First-principles data

| Compound | Space group | System | Method | Remark | Result | measured |
|---|---|---|---|---|---|---|
| Nb4V2C3 | C2/m | - | MACE-MPA-0 (machine-learned potential) | doubtful: the cell is unstable against strain in DFT | K0 224 GPa | - |
| MgZn3O4 | P3m1 | (11-20) surface, 8.2 Å film | PBEsol+D3(BJ) | doubtful: it includes the strain energy of another functional's geometry | E_surf 1.6 J m⁻² | - |
| Ge2SiC | P3m1 | point defect Ge_Si^{×} (next to 4 C), 32-atom supercell | DFT-PBE | - | electronic DOS in a window of about ±0.4 eV centered on the Fermi energy 0.189 states/eV per atom | - |
| Li4H3ZnN3 | Imm2 | - | HSE03 | - | theoretical largest Eg near the Fermi energy 3.116 eV; theoretical HOMO-LUMO gap 3.116 eV | - |
| SrZrPd4Ga4 | Cmm2 | Ag substituting for Pd (site 2 of 3), 1 in 12 | DFT-PBE | - | ΔE_sub 1.1 eV | - |
| TiZrS4 | P-3m1 | ε_biaxial = +1%, strain plane (0001) | DFT-HSE06 | - | theoretical largest Eg near the Fermi energy 0.797 eV; theoretical HOMO-LUMO gap 0.797 eV | - |
| 2H-AgCoO2 | P63/mmc | (11-20) surface, 7.1 Å film | DFT (LDA) | - | theoretical bandgap energy 0.0 eV | - |
| alpha-Pd3Nb(1 0 0) | - | d_slab = 5.9 Å | DFT-r2SCAN | - | electron work function 4.6 eV | - |
| AlFeLa2O6 | R-3 | point defect V_La^{×}, 40-atom supercell | PBE+U | - | net spin magnetisation per cell 17 Bohr magnetons; highest spin magnetic moment among all atomic sites 4.244 Bohr magnetons | - |
| 2H-gallium(III) antimonide(10-10) | - | d_slab = 7.5 Å | PBEsol+D3(BJ) | - | CBM depth below vacuum 3.9 eV | GaSb (cubic, F-43m): electron affinity 4.06 eV (300 K) |
| Al3PAs2 | I-4m2 | neutral P vacancy, 30-atom cell | B3LYP | doubtful | net spin magnetisation per cell 0.500 Bohr magnetons; highest spin magnetic moment among all atomic sites 0.023 Bohr magnetons | - |
| Zr2LaKO6 | P4/mmm | - | SevenNet-0 (machine-learned potential) | - | volume 15 Å^3/atom | - |
| MgLiAs | F-43m | point defect Mg_Li^{×}, 48-atom supercell | DFT-r2SCAN | doubtful: the moment doesn't fit the electron count, so bands are partly filled on this k-mesh | net spin magnetisation per cell 0.776 Bohr magnetons; highest spin magnetic moment among all atomic sites 0.004 Bohr magnetons | - |
| BiSrTe2F | - | point defect Bi_Sr^{×} in a sheet, 20-atom supercell | DFT-PBEsol | doubtful: the moment doesn't fit the electron count, so bands are partly filled on this k-mesh | net spin magnetisation per cell 0.778 Bohr magnetons; highest spin magnetic moment among all atomic sites 0.100 Bohr magnetons | - |
| Ga2InSb3(0 1 0) | Cm | d_slab = 13.5 Å | DFT-PBEsol | - | ionization energy 4.4 eV | - |
| In3P2Sb(11-20) | P3m1 | d_slab = 4.3 Å | DFT-PBEsol | - | ionization energy 5.2 eV | - |
| orthorhombic nickel monogermanide(0 0 1) | Pnma | d_slab = 8.6 Å | DFT-PBE | - | electronic DOS in a window of about ±0.2 eV centered on the Fermi energy 0.489 states/eV per atom | - |
| thallium tetrafluoroaluminate | I4/mcm | point defect V_Tl^{×}, 24-atom supercell | DFT-PBEsol | - | average outward displacement of the defect's nearest neighbors 0.261 angstrom; maximum change in position of a host atom 0.393 angstrom | - |
| Cd4S3Te(11-20) | R-3m | d_slab = 5.8 Å | DFT-r2SCAN | - | E_surf 0.7 J m⁻² | - |
| RuTiO4 | P-421m | point defect V_Ti^{×}, 24-atom supercell | DFT-PBEsol | - | electronic DOS in a window of about ±0.4 eV centered on the Fermi energy 0.595 states/eV per atom | - |
| GaAl3N4 | P3m1 | - | PET-MAD-S 1.6+D3(BJ) (machine-learned potential) | - | formation energy from the elements -1.4 eV per atom | - |
| WTi(0 1 0) | Cmmm | d_slab = 11.4 Å | optB88-vdW | - | electronic DOS in a window of about ±0.2 eV centered on the Fermi energy 1.445 states/eV per atom | - |
| rutile tin(IV) oxide | - | point defect N_O, -0.8% (001) epitaxial strain, dopant fraction 1/16 | HSE06@PBE | - | theoretical largest Eg near the Fermi energy 2.810 eV; theoretical HOMO-LUMO gap 2.810 eV; net spin magnetisation per cell 1 Bohr magnetons; highest spin magnetic moment among all atomic sites 0.305 Bohr magnetons | SnO2 (P42/mnm): band gap 3.6 eV (n-type) |
| ZnMgO2(11-20) | R-3m | d_slab = 7.6 Å | DFT-PBE | - | CBM depth below vacuum 4.1 eV | - |